DFT results

Crystal; Space group; System; Functional; Remark; Result
non-crystalline In–Ga–Zn oxide with [In]:[Ga]:[Zn] = 5:1:6; -; "Zn atom (bonded to 4 O; 3.89 Å from the defect) at an O vacancy (charge +2; the missing O was bonded to 4 Zn; nearest metals Zn at 2.5 Å, Zn at 2.6 Å, Zn at 2.6 Å, Zn at 2.9 Å and Zn at 3.0 Å)"; LAK on r2SCAN geometries; "such values missed their lab check; a learned potential made the glass"; zinc-67 quadrupolar coupling C_Q 25.1 MHz
hydroxylated β-Ga2O3(010) surface with 5.8 terminal and 5.8 bridging OH groups per nm²; -; "surface O atom (bonded to 2 Ga, and to Mg of the adsorbate; 1.8 Å below the adsorbate-free surface's top heavy atom) beside the adsorbed product of the step O-H* + MgCp2 → O-Mg(C5H5)* + CpH, coverage 0.73 per nm²"; r2SCAN on r2SCAN+rVV10 geometries; the product may have lower forms; "initial-state Bader charge of O (no core hole) -1.35 e; q_Bader(O) with the core hole (hole charge included) -0.80 e"
amorphous In-Ga-Zn oxide (In:Ga:Zn = 1:3:6); -; "O atom (bonded to 2 Ga and 1 Zn; 2.88 Å from the defect) at an O vacancy holding one H (charge +1; as H on metal; the missing O was bonded to 1 Ga and 3 Zn; nearest metals Zn at 1.6 Å, Ga at 2.3 Å, Zn at 2.5 Å, Ga at 3.0 Å and Zn at 3.2 Å)"; HSE06 on r2SCAN geometries; "such values missed their lab check; a learned potential made the glass"; nuclear quadrupole coupling constant C_Q of ¹⁷O 3.42 MHz
(110) face of bare tungsten; -; ordered monolayer of the thiol C11H25NS (R-SH → RS* + ½ H2, R = 11-aminoundecyl), 4.72 molecules per nm², 1 per cell; BEEF-vdW on rev-vdW-DF2 geometries; "this kind of calculation missed its lab check; such changes were mostly too negative"; overlayer-induced change in work function ΔW -2.90 eV
CH3 adsorbed on Si-terminated tetragonal MoSi2(112) precovered with 3.6 (Cp) per nm²; -; 1.65 nm² cell; r2SCAN+rVV10//rev-vdW-DF2; "the same calculation in rev-vdW-DF2 missed its lab check on clean surfaces; the search may have missed a lower arrangement of the layer; the clean surface's cell may differ in width"; adsorption energy difference from the bare surface (positive if weaker) 0.58 eV
wurtzite AlN alloyed with Mg and Hf at 16.7% and 16.7% of the cation sites, respectively; -; (0001) film at +2% biaxial strain, one quasi-random Al32Mg8Hf8N48 cell, uniform polarization reversal through the layered hexagonal structure; r2SCAN+rVV10; not checked against measurements; "energy barrier to polarisation reversal, ΔE_b 135.0 meV per formula unit; total energy change on polarization reversal with the dopant configuration frozen -6.1 meV per formula unit; spontaneous polarization P_s (half the switched charge along c) 102.9 μC cm⁻²"
polar orthorhombic HfO2; No. 29; Ti-on-Hf substitution paired with a native O interstitial (Ti_Hf–O_i), charge +2, at a 3-fold site of O, C1 symmetry; r²SCAN; -; "shortest O–O bond length at the defect 1.456 Å; bond length O–O, 2nd shortest at the defect 1.479 Å; total magnetic moment (spin contribution) 0 μB"
activated complex [Ti(N(CH3)2)4·SiH2Cl2]‡ of the gas-phase silylation to Ti(N(CH3)2)3(SiHCl2) + HN(CH3)2; -; singlet path, step 2 of 2; ωB97X-D3(BJ); -; "Ti–N separation for the bond that undergoes scission in the reaction 2.18 Å; Mayer bond order of the reaction's scissile Ti–N bond 0.47; H–Si separation for the bond that undergoes scission in the reaction 2.66 Å; Mayer bond order of the reaction's scissile H–Si bond 0.00; r(Ti–Si) for the bond made in the reaction 3.92 Å; Mayer bond order for the titanium–silicon bond established in the course of the reaction 0.16"